Calculated properties

When SnS (Pnma) is measured, the longitudinal speed of sound is 3715 m/s, or 3.715 km/s (ultrasonic pulse echo) and the transverse speed of sound is 1701 m/s (ultrasonic pulse echo). When SnS (phase not stated) is measured, the Debye temperature is 270 K (80 K). When NaCl-type SnS is calculated with r2SCAN, the speed of sound (longitudinal, polycrystalline) is 4.494 km s⁻¹, the transverse sound velocity vt of the polycrystalline aggregate is 2.555 km s⁻¹ and the θD from elastic constants is 291.1 K.